At the r²SCAN+U level, the (100) orthorhombic neodymium ferrite surface shows a surface formation energy of 1.31 J/m2. According to r2SCAN, the (110) surface of InO(OH) [Pmn21] has a surface formation energy of 0.89 J/m2. At the r2SCAN level, the (0001) ilmenite-type magnesium metastannate surface shows a surface formation energy of 1.06 J/m2. At the r2SCAN level, the (103) surface of BaSr2O3 [Fddd] shows a surface formation energy of 0.51 J/m2. At the r2SCAN level, the (100) surface of Zr4MnCu [P4/mcc] shows a surface formation energy of 1.73 J/m2. At the r2SCAN level, the (01-12) surface of NiRh4Si2 [R-3m] shows a surface formation energy of 2.11 J/m2. According to r2SCAN, the (100) surface of Sr2MgTeO6 [C2/m] (remark: may be polar) has a surface formation energy of 1.42 J/m2. According to r2SCAN, the (01-12) BiNi₄O₈ surface [R-3m, #166] has a surface formation energy of 0.64 J/m2. At the r²SCAN+rVV10 level, the (102) surface plane of Se₂I₂ (selenium monoiodide) [Aea2, #41] shows a surface formation energy of 0.20 J/m2. According to r2SCAN, the (201) surface of Mo2MnB2 [P4/mbm] has a surface formation energy of 3.01 J/m2. According to r2SCAN, the (102) surface of HfMn4Ni15 [P4/mmm] has a surface formation energy of 2.55 J/m2. At the r2SCAN level, the (0001) NaRhTe₂ surface [P-3m1, #164] (remark: may be polar) shows a surface formation energy of 0.74 J/m2. According to r²SCAN+rVV10, the (121) Zr₄Ir surface [I4/m, #87] has a surface formation energy of 1.86 J/m2. At the r²SCAN+rVV10 level, the (101) surface of CaPdSb [Pnma] shows a surface formation energy of 0.88 J/m2. At the r2SCAN level, the (10-11) Ir₃Si₂ surface [P-3m1, #164] shows a surface formation energy of 2.28 J/m2. According to r2SCAN, the (102) EuCoGe₃ surface [I4mm, #107] has a surface formation energy of 1.22 J/m2. At the r2SCAN level, the (010) surface of Ba2P7I [P21/m] shows a surface formation energy of 0.28 J/m2. At the r2SCAN level, the (110) Ba₂Ru₂O₇ surface [Fd-3m, #227] shows a surface formation energy of 0.45 J/m2. According to r2SCAN, the (10-11) V₈Co surface [R-3, #148] has a surface formation energy of 2.74 J/m2. According to r2SCAN, the (211) surface of chalcopyrite ZnGeSb2 [I-42d] has a surface formation energy of 0.60 J/m2. At the r2SCAN level, the (310) surface of FePd4 [I4/m] shows a surface formation energy of 1.72 J/m2. Experimentally, Se (P3121) has a mean surface energy of 0.291 J/m² (sessile drop). At the r²SCAN+rVV10 level, the (11-20) trigonal elemental selenium surface shows a surface formation energy of 0.21 J/m2. At the r2SCAN level, the (201) surface plane of BaGdCuO₂(BO₃) [P4bm, #100] (remark: may be polar) shows a surface formation energy of 1.12 J/m2. At the r2SCAN level, the (110) MnNi₄ surface [I4/m, #87] shows a surface formation energy of 2.38 J/m2. At the r2SCAN level, the (103) surface of anti-Ruddlesden-Popper Ba4Sb2O [I4/mmm] shows a surface formation energy of 0.53 J/m2. At the r²SCAN+rVV10 level, the (01-15) KNa₂ScI₆ surface [R3, #146] shows a surface formation energy of 0.20 J/m2. According to r2SCAN, the (201) surface of HfCoGe [Pnma] has a surface formation energy of 2.16 J/m2. According to r2SCAN, the (114) Pt₇InSi₂ surface [I4/mmm, #139] has a surface formation energy of 1.67 J/m2. According to r2SCAN, the (11-20) surface of MnFe4Ga [P-3m1] has a surface formation energy of 2.07 J/m2. According to r2SCAN, the (201) CaPd₃Si₂ surface [C2/m, #12] has a surface formation energy of 1.33 J/m2. At the PBEsol level, the (11-22) surface of Ca5Sb3 [P63/mcm] shows a surface formation energy of 0.67 J/m2. According to r2SCAN, the (100) CuAu-type NiPt surface has a surface formation energy of 2.26 J/m2.